[r²SCAN+rVV10] tetragonal (P4mm) KNbO3(001) sandwiched between short-circuited Ag(001) electrodes, 17 cation planes thick, ending in KO, fcc Ag strained to fit the film, abrupt single-domain model, planes counted from the interface that the polarization points away from (remark: not checked against measurements): out-of-plane polar cation–anion displacement δz in cation plane 13 = 0.04 Å, out-of-plane polar cation–anion displacement δz in cation plane 14 = 0.09 Å, out-of-plane polar cation–anion displacement δz in cation plane 15 = 0.03 Å, out-of-plane polar cation–anion displacement δz in cation plane 16 = 0.10 Å, out-of-plane polar cation–anion displacement δz in cation plane 17 = -0.12 Å